DFT results

Compound  Symmetry  Case  Theory  Density of states within about 0.2 eV of the Fermi level [states/eV per atom]
V2CAs  P63/mmc  (11-20) surface, 4.6 Å film  GGA-PBEsol  0.933